Simulation summary

Calculations on Cl2 adsorbed on Si(100)-(2×1), with one Cl on each dimer atom (coverage 0.85 per nm², intact) with r²SCAN+rVV10 (remark: at best metastable, as a reacted form is lower in r2SCAN+rVV10) yield a minimum non-bonding Cl···Cl separation, adsorbate to surface of 3.52 Å and a largest-magnitude change in Cl-Cl bond length on adsorption (signed) of 0.002 Å.
With LAK on r²SCAN geometries, we obtain for an O atom (bonded to 2 Ga and 2 Zn; 3.13 Å from the defect) at an O vacancy (charge 0; the missing O was bonded to 2 Ga and 1 Zn; nearest metals Ga at 1.7 Å, Ga at 1.8 Å, Zn at 1.9 Å, Zn at 2.9 Å and Zn at 3.6 Å) in low-density a-InGaZnO<sub>4</sub> model with ρ = 5.24 g·cm⁻³ (remark: such values missed their lab check; a learned potential made the glass; the sign means little, as η is near 1) a ¹⁷O quadrupolar coupling constant C_Q of -2.04 MHz.